Computed values

With r2SCAN, we obtain for Na₂LiAs₂ (C2/m) a mean atomic volume of 21.5 Å³/atom.